{"compound": "trigonal NbNiP8", "space_group": "P-31c, No. 163", "method": "DFT-r2SCAN", "site-projected magnetic moment of Nb [Bohr magnetons]": 0.39, "site-projected magnetic moment of Ni [Bohr magnetons]": -0.03}
{"compound": "tetragonal Cs2RhCl2F4", "space_group": "I4/mmm, No. 139", "method": "DFT-r2SCAN", "site-projected magnetic moment of Rh [Bohr magnetons]": 0.60, "site-projected magnetic moment of F [Bohr magnetons]": 0.06}
{"compound": "MnIn2Ti2S6", "space_group": "C2/m", "method": "DFT-r2SCAN", "site-projected magnetic moment of Mn [Bohr magnetons]": 4.20, "site-projected magnetic moment of Ti [Bohr magnetons]": 0.15}
{"compound": "(NH4)2Fe(SO4)2·6H2O", "space_group": "P21/c", "method": "r²SCAN+U+rVV10", "site-projected magnetic moment of Fe [Bohr magnetons]": 3.50}
{"compound": "rhombohedral K3Ce3CrS8", "space_group": "R-3m, No. 166", "method": "r²SCAN+rVV10", "site-projected magnetic moment of Ce [Bohr magnetons]": 0.72, "site-projected magnetic moment of Cr [Bohr magnetons]": 2.87}
{"compound": "triclinic C2H18CoN2O12S2", "space_group": "P-1, No. 2", "method": "r²SCAN+U+rVV10", "site-projected magnetic moment of Co [Bohr magnetons]": 2.65}
{"compound": "tetragonal Ti4TaCo5", "space_group": "P4/mmm, No. 123", "method": "DFT-r2SCAN", "site-projected magnetic moment of Ta [Bohr magnetons]": 0.17}
{"compound": "monoclinic Na2CeTiS4", "space_group": "P2/m, No. 10", "method": "DFT-r2SCAN", "site-projected magnetic moment of Ce [Bohr magnetons]": 0.91, "site-projected magnetic moment of Ti [Bohr magnetons]": 0.88}
{"compound": "rhombohedral TlCu(SeO4)2", "space_group": "R-3, No. 148", "method": "DFT-r2SCAN", "site-projected magnetic moment of Cu [Bohr magnetons]": 1.05}
{"compound": "tetragonal Ti4VMn5", "space_group": "P4/mmm, No. 123", "method": "DFT-r2SCAN", "site-projected magnetic moment of V [Bohr magnetons]": -1.91}
{"compound": "triclinic YbS2Cl2", "space_group": "P-1, No. 2", "method": "r²SCAN+rVV10", "site-projected magnetic moment of Yb [Bohr magnetons]": 0.34}
{"compound": "hexagonal FeNi6Sn", "space_group": "P-6m2, No. 187", "method": "DFT-r2SCAN", "site-projected magnetic moment of Fe [Bohr magnetons]": 3.29}
{"compound": "rhombohedral Ba4FeOs2O12", "space_group": "R-3m, No. 166", "method": "DFT-r2SCAN", "site-projected magnetic moment of Fe [Bohr magnetons]": 3.84, "site-projected magnetic moment of Os [Bohr magnetons]": -0.55}
{"compound": "monoclinic Ce4TiO4Te4", "space_group": "C2/m, No. 12", "method": "DFT-r2SCAN", "site-projected magnetic moment of Ti [Bohr magnetons]": 0.25}
{"compound": "Mn4Pd3Au8", "space_group": "P4/mmm", "method": "DFT-r2SCAN", "site-projected magnetic moment of Au [Bohr magnetons]": 0.07}
{"compound": "monoclinic C12H12CuN4O4", "space_group": "C2/c, No. 15", "method": "r²SCAN+rVV10", "site-projected magnetic moment of Cu [Bohr magnetons]": 0.67}
{"compound": "ScVFe", "space_group": "Imma", "method": "DFT-r2SCAN", "site-projected magnetic moment of Sc [Bohr magnetons]": 0.36, "site-projected magnetic moment of V [Bohr magnetons]": 1.38, "site-projected magnetic moment of Fe [Bohr magnetons]": -2.39}
{"compound": "tetragonal ZrTi5Mn4", "space_group": "P4/mmm, No. 123", "method": "DFT-r2SCAN", "site-projected magnetic moment of Zr [Bohr magnetons]": 0.04}
{"compound": "rhombohedral MgTi3Co4", "space_group": "R-3m, No. 166", "method": "DFT-r2SCAN", "site-projected magnetic moment of Mg [Bohr magnetons]": -0.07}
{"compound": "Sc8GaSn2", "space_group": "C2/m", "method": "DFT-r2SCAN", "site-projected magnetic moment of Sn [Bohr magnetons]": -0.03}
{"compound": "monoclinic HgIn2PaBr6", "space_group": "C2, No. 5", "method": "r²SCAN+rVV10", "site-projected magnetic moment of Pa [Bohr magnetons]": 0.96}
{"compound": "trigonal GdNiBr", "space_group": "P-3m1, No. 164", "method": "r²SCAN+rVV10", "site-projected magnetic moment of Gd [Bohr magnetons]": 7.12, "site-projected magnetic moment of Ni [Bohr magnetons]": -0.48}
{"compound": "Fe12Ge3As2", "space_group": "R32", "method": "DFT-r2SCAN", "site-projected magnetic moment of Ge [Bohr magnetons]": -0.07}
{"compound": "tetragonal Pu2TcAu", "space_group": "P4/mmm, No. 123", "method": "DFT-r2SCAN", "site-projected magnetic moment of Pu [Bohr magnetons]": 4.97, "site-projected magnetic moment of Tc [Bohr magnetons]": -1.29, "site-projected magnetic moment of Au [Bohr magnetons]": 0.07}
{"compound": "TaCo", "space_group": "P63/mmc", "method": "DFT-r2SCAN", "site-projected magnetic moment of Co [Bohr magnetons]": 0.35}
{"compound": "monoclinic Cs2NpV3F12", "space_group": "C2/m, No. 12", "method": "r²SCAN+U", "site-projected magnetic moment of Np [Bohr magnetons]": 3.46}
{"compound": "TaCoIrAl", "space_group": "F-43m", "method": "DFT-r2SCAN", "site-projected magnetic moment of Ta [Bohr magnetons]": 0.09, "site-projected magnetic moment of Co [Bohr magnetons]": 1.71, "site-projected magnetic moment of Ir [Bohr magnetons]": 0.23}
{"compound": "monoclinic Co2Ni8Ge", "space_group": "C2/m, No. 12", "method": "DFT-r2SCAN", "site-projected magnetic moment of Co [Bohr magnetons]": 2.03}
{"compound": "orthorhombic Fe2Rh5Sn", "space_group": "Pbam, No. 55", "method": "DFT-r2SCAN", "site-projected magnetic moment of Fe [Bohr magnetons]": 3.43, "site-projected magnetic moment of Sn [Bohr magnetons]": -0.04}
{"compound": "KSrTiBr6", "space_group": "Cc", "method": "r²SCAN+U+rVV10", "site-projected magnetic moment of Ti [Bohr magnetons]": 0.88}
{"compound": "Rh2Pt8Sn", "space_group": "C2/m", "method": "DFT-r2SCAN", "site-projected magnetic moment of Rh [Bohr magnetons]": 0.83}
{"compound": "Cs3Ca2PuO6", "space_group": "C2/m", "method": "DFT-r2SCAN", "site-projected magnetic moment of Pu [Bohr magnetons]": 2.88}